DFT results

Q: What does HSE06 give for the As_Ge–V_O complex in argutite (GeO2) (charge 0, spin 1/2, about Cs symmetry, nucleus: O with 2 Ge at 1.83 to 1.92 Å and 1 As at 1.97 Å, 1.92 Å from the atom with the most spin) (remark: this charge is never the stable one)?
A: The principal component of A(¹⁷O) with the smallest absolute value is -10.8 MHz, the principal component of A(¹⁷O) with the second-largest magnitude is -11.4 MHz, the ¹⁷O principal hyperfine coupling constant (largest in magnitude) is -56.1 MHz and the core contribution to the ¹⁷O Fermi contact term is 12.0 MHz.

Task: estimate the HISS + one-dimensional multiphonon theory with HSE06 coupling result for the V_O–H_i complex in alpha-quartz SiO2 in P3_221 (spin magnetic moments of 1 and 0 μB in charge states 0 and -1, respectively, metastable in charge state 0) (remark: one charge is never the lowest (negative U); one vibration describes it poorly; near or past the s-wave limit, so it only shows fast capture; such values missed their lab check badly, and real capture can be far faster).
Answer: direct nonradiative multiphonon electron capture cross section at T = 300 K, initial charge state 0 4.2e-13 cm²

Q: What does LAK ΔSCF on r²SCAN geometries give for an O atom (neighbours Ga at 1.80 Å (which has 4 O), Zn at 1.96 Å (2 O), In at 2.07 Å (6 O); 2.76 Å from the defect) at an O vacancy with one H 2.4 Å away (charge -1; as H on metal; the missing O was bonded to 1 Ga and 2 Zn; the metals nearest to the vacant site are Zn at 1.5 Å, Ga at 1.6 Å, Zn at 1.6 Å, Zn at 3.5 Å and Ga at 3.6 Å) in low-density amorphous InGaZnO4 (5.24 g/cm³) (remark: not checked against measurements; a learned potential made the glass; metals trap two of the electrons, and in HSE06 such forms are almost never as stable as charge +1; without the cell's charged background, about 0.2 eV higher per unit of positive charge)?
A: The XPS chemical shift ΔE_b of the O 1s level relative to its mean in the defect-free film is -0.46 eV.

Q: What does harmonic transition-state theory on r²SCAN+rVV10//rev-vdW-DF2 give for SiH3CH3(ads) → CH3(ads) + SiH3(ads) on Si-terminated TiSi2(111) (C54 phase) precovered with 8.8×10¹⁴ Si atoms/cm² (lateral cell area: 1.36 nm²) (remark: the same calculation in rev-vdW-DF2 missed its lab check on clean surfaces' barriers)?
A: The log10 of the rate constant of the forward reaction in s⁻¹ at 200 °C is -5.6, the log10 of the rate constant of the forward reaction in s⁻¹ at 300 °C is -2.6, the log10 of the rate constant of the forward reaction in s⁻¹ at 400 °C is -0.5, the log10 of the backward rate constant in site⁻¹ s⁻¹ at 300 °C and unit coverages is -8.8 and the log10 of the probability of reaction per surface impingement from the gas at 300 °C is -15.1.

Task: estimate the HSE06 result for C on Al's site next to Y on Al's site in α-Al2O3 in R-3c (in its lowest form at each charge) (remark: not checked against measurements).
Answer: minimum principal component of the elastic dipole tensor, charge state -1, Fermi level at the valence band maximum (positive for expansion) 19.6 eV, second-largest principal value of the elastic dipole tensor P_ij at q = -1 with the Fermi level at the valence band edge (positive sign for expansion) 23.9 eV and maximum eigenvalue of the elastic dipole tensor P_ij for q = -1 and E_F = E_VBM (positive = expansive) 30.6 eV

Task: estimate the DD-PBE0 on HSE06 geometries result for Rh_Zn in ZnO (charge +2, spin 1/2, about Cs symmetry, nucleus: Zn with 4 O at 1.92 to 2.09 Å, 3.0 Å from the atom with the most spin, mean of 2 alike).
Answer: zinc-67 nuclear quadrupole coupling constant (NQCC) 31.5 MHz and ∫(ρ↑ − ρ↓) dV over the atom's Voronoi cell -0.001 electrons

Q: What does HSE06 give for the In_Si–Ni_i complex in Si (global-minimum configuration found for each charge state)?
A: The trace of the relaxation volume tensor for q = -1, E_F at the VBM is 14.9 Å3, the relaxation volume (charge state -1, electron reservoir at the CBM) is 17.7 Å3, the strain derivative of the defect formation energy, dE_f/dε, for biaxial tension in the (001) plane, q = -1, E_F at the VBM is -115 meV/%, the dE_f/dε for uniaxial stress ∥ [110] (ε > 0 in tension, q = -1, E_F = E_VBM, min. over orientations) is -58 meV/% and the max. dE_f/dε over orientations (uniaxial stress ∥ [110], tensile ε > 0, q = -1, E_F = E_VBM) is -49 meV/%.

Task: estimate the HSE06 result for the Hf_Si–Mg_Si complex in beta-Si3N4 (charge -1, spin 1/2, about Cs symmetry, nucleus: Hf with 5 N at 1.98 to 2.64 Å, part of the defect, 1.98 Å from the atom with the most spin).
Answer: ∫(ρ↑ − ρ↓) dV over the atom's Voronoi cell -0.005 electrons, net s-electron spin within the atom's projector augmented-wave sphere -0.001 electrons, PAW-sphere p spin population of the atom 0.004 electrons and atomic d spin population ρ_d (PAW sphere) -0.014 electrons

Q: What does r²SCAN+rVV10 give for isolated Pt_ad on Mo(110) (biaxial tension, ε = 3%)?
A: The nearest-neighbour distance to Mo at the preferred adsorption site is 2.52 Å, the h_ad at the global-minimum site (zero at the clean surface's outermost atom) is 1.81 Å, the Bader charge q in the most favorable site is -0.85 e and the adatom local spin magnetic moment, magnitude, by Hirshfeld analysis at the energetically most favourable site is 0.00 μB.

Task: estimate the HSE06 on r²SCAN geometries result for an O atom (bonded to 1 In and 2 Ga at 1.82 to 2.07 Å) in amorphous In-Ga oxide (In:Ga = 1:2) (defect-free, quenched sample 8) (remark: such values missed their lab check; a learned potential made the glass).
Answer: electric quadrupole coupling constant C_Q of the O-17 nucleus 5.82 MHz

Q: What does HSE06 give for B on Si's site next to Be on Si's site in 4H-SiC in P63mc (4H polytype, charge 0, spin 1/2, on the hexagonal site of Si and the hexagonal site of Si, about C1 symmetry, nucleus: Be with 3 C at 1.77 to 1.82 Å, part of the defect, 1.82 Å from the atom with the most spin) (remark: the cell is far too small for this state)?
A: The isotropic hyperfine coupling constant for ⁹Be is 1.68 MHz, the axial hyperfine constant (A∥ − a_iso)/2 of the ⁹Be nucleus is -0.70 MHz, the ⁹Be quadrupole coupling constant is 2.11 MHz, the EFG asymmetry parameter η is 0.25, the ∫(ρ↑ − ρ↓) dV over the atom's Voronoi cell is 0.017 electrons and the net s-electron spin within the atom's projector augmented-wave sphere is -0.001 electrons.

Task: estimate the r²SCAN result for an In atom (neighbours O at 2.10, 2.16, 2.17 and 2.36 Å; H at 1.85 Å; nearest metal Zn at 2.96 Å; 1.85 Å from the defect) at an O vacancy with one H 3.6 Å away (charge -1; as H on metal; the missing O was bonded to 3 In and 1 Zn; the metals nearest to the vacant site are In at 1.7 Å, In at 2.0 Å, In at 2.3 Å, In at 3.5 Å and In at 3.9 Å) in amorphous oxide with a metal composition of In:Ga:Zn = 10:1:1 (remark: not checked against measurements; a learned potential made the glass; it may ionize in a larger cell; metals trap two of the electrons, and in HSE06 such forms are almost never as stable as charge +1; without the cell's charged background, about 0.2 eV higher per unit of positive charge; with the core hole its sign may differ).
Answer: initial-state contribution to the In 1s binding energy shift from the average over In atoms in the defect-free film 0.40 eV and initial-state chemical shift of the In 1s XPS binding energy from the same atom's defect-free value 0.47 eV